MgRuSi (space group P-62m) was studied in r²SCAN, where its crystal density equals 5.88 g/cm³, its E_compound − E_competing phases equals 65 meV/atom, its E_coh per atom equals 4.68 eV per atom and its DOS at EF equals 0.41 per eV per atom.

Within r²SCAN, Heusler ScAg2In is found to have a crystal density of 8.15 g/cm³, an E_compound − E_competing phases of -34 meV/atom, an E_coh per atom of 3.38 eV per atom and a DOS at EF of 0.38 per eV per atom.

Within r²SCAN+rVV10, Tl6Ti2O7 (space group R-3) is found to have a crystal density of 8.66 g/cm³, an E_compound − E_competing phases of 39 meV/atom and an E_coh per atom of 4.70 eV per atom.

Within r²SCAN+rVV10, ordered YTe0.5Se0.5 (space group P6_3/mmc) is found to have a crystal density of 6.10 g/cm³, an E_compound − E_competing phases of -30 meV/atom, an E_coh per atom of 5.32 eV per atom and a DOS at EF of 0.27 per eV per atom.

ThMo2O8 (space group P4/mcc) was studied in r²SCAN, where its crystal density equals 4.48 g/cm³, its E_compound − E_competing phases equals 12 meV/atom and its E_coh per atom equals 6.33 eV per atom. When ThMo2O8 (β (orthorhombic, low-temperature), Pbca) is measured, the density is 5.01 g/cm³.

TlBaHfTaO6 (space group F-43m) was studied in r²SCAN, where its crystal density equals 9.50 g/cm³ and its E_coh per atom equals 6.60 eV per atom.

Within r²SCAN, MnAu5In (space group Cm) is found to have a crystal density of 15.31 g/cm³, an E_compound − E_competing phases of 20 meV/atom, an E_coh per atom of 3.43 eV per atom and a DOS at EF of 0.25 per eV per atom.

Within r²SCAN, Cs2MgZn2Te4 (space group Ibam) is found to have a crystal density of 4.72 g/cm³, an E_compound − E_competing phases of 5 meV/atom and an E_coh per atom of 2.67 eV per atom.

NaSH (space group P4/nmm) was studied in r²SCAN+rVV10, where its crystal density equals 1.68 g/cm³, its E_compound − E_competing phases equals 32 meV/atom and its E_coh per atom equals 2.97 eV per atom. Measurements on NaSH (R-3m) find a density of 1.79 g/cm³ (given as specific gravity).

KPtGa4Ge2 (space group R-3m) was studied in r²SCAN+rVV10, where its crystal density equals 6.31 g/cm³, its E_compound − E_competing phases equals 62 meV/atom, its E_coh per atom equals 3.72 eV per atom and its DOS at EF equals 0.29 per eV per atom.

Within r²SCAN+U, Cu2SiO4 (space group I4_1/amd) is found to have a crystal density of 5.07 g/cm³ and an E_compound − E_competing phases of 52 meV/atom.

Within r²SCAN+rVV10, K3Hg6Cd2VS12 (space group I222) is found to have a crystal density of 5.21 g/cm³, an E_compound − E_competing phases of 117 meV/atom and an E_coh per atom of 2.75 eV per atom.

Ce7Cu2O16 (space group Fddd) was studied in r²SCAN+U, where its crystal density equals 6.94 g/cm³ and its E_compound − E_competing phases equals 52 meV/atom.

Nb2Mo2Al (space group R-3m) was studied in r²SCAN, where its crystal density equals 8.12 g/cm³, its E_compound − E_competing phases equals 100 meV/atom, its E_coh per atom equals 5.68 eV per atom and its DOS at EF equals 0.83 per eV per atom.

Within r²SCAN, LiYMgN2 (space group P3m1) is found to have a crystal density of 4.09 g/cm³, an E_compound − E_competing phases of 29 meV/atom and an E_coh per atom of 4.62 eV per atom.

CoIrGa2 (space group Fm-3m) (spin-restricted) was studied in r²SCAN, where its crystal density equals 12.63 g/cm³, its E_coh per atom equals 4.67 eV per atom and its DOS at EF equals 0.54 per eV per atom.

Ti7C6 (space group R-3m) was studied in r²SCAN, where its crystal density equals 4.77 g/cm³, its E_compound − E_competing phases equals 69 meV/atom, its E_coh per atom equals 6.95 eV per atom and its DOS at EF equals 0.20 per eV per atom.

TlHf9TaO21 (space group P-1) was studied in r²SCAN, where its crystal density equals 9.90 g/cm³, its E_compound − E_competing phases equals 44 meV/atom and its E_coh per atom equals 7.52 eV per atom.

Within r²SCAN, Fe2AlB2 (space group Pbam) is found to have a crystal density of 5.98 g/cm³, an E_compound − E_competing phases of -58 meV/atom, an E_coh per atom of 5.38 eV per atom and a DOS at EF of 0.11 per eV per atom.

ordered CdTe0.5S0.5 (space group P-4m2) was studied in r²SCAN+rVV10, where its crystal density equals 5.40 g/cm³, its E_compound − E_competing phases equals 39 meV/atom and its E_coh per atom equals 2.67 eV per atom.

Within r²SCAN+rVV10, cubic perovskite SrGeO3 is found to have a crystal density of 6.34 g/cm³, an E_compound − E_competing phases of 42 meV/atom and an E_coh per atom of 5.44 eV per atom. In experiments on SrGeO3 (triclinic, P-1), the density is 4.47 g/cm³ (direct density measurement).

Within r²SCAN, Lu2TaAlC2 (space group P6_3/mmc) is found to have a crystal density of 10.05 g/cm³, an E_compound − E_competing phases of 60 meV/atom, an E_coh per atom of 6.52 eV per atom and a DOS at EF of 0.36 per eV per atom.

TlAsO3 (space group R-3) was studied in vdW-DF3-opt2, where its crystal density equals 6.66 g/cm³ and its E_compound − E_competing phases equals -30 meV/atom.

BaPdBN (space group P4/nmm) was studied in r²SCAN, where its crystal density equals 6.74 g/cm³, its E_compound − E_competing phases equals 95 meV/atom, its E_coh per atom equals 5.16 eV per atom and its DOS at EF equals 0.14 per eV per atom.